Crystal & System & Method & Remark & Result \\
\hline
peroxy linkage formed by self-trapped holes (charge state +2) in an amorphous oxide of In and Ga in the atomic ratio 1:1 & on atoms at most a few Å from an O site at the VB maximum, starting bond distances to Ga/In/In = 1.85/2.02/2.22 Å & DD-PBE0 & a learned potential made the glass; not checked against measurements, and a related check on crystals missed; a single hole may be bound too weakly; one site in one model & correlation energy U including structural relaxation -1.31 eV \\
sulfur adatom on free-standing single-layer 1T-ZrS2 & - & rev-vdW-DF2 & such values missed their lab check & charge-state transition level (2+/0) referenced to the VBM -0.19 eV; charge-state transition level (2+/0) under the CBM 1.33 eV; CTL (+2/0) w.r.t. vacuum -6.79 eV; charge-state transition level (0/2-) referenced to the VBM 1.29 eV; charge-state transition level (0/2-) under the CBM -0.16 eV; CTL (0/-2) w.r.t. vacuum -5.30 eV \\